SCAN gives cubic cadmium(II) selenide in No. 216 a total energy per atom referenced to the wurtzite (B4) structure of -0.37 meV/atom.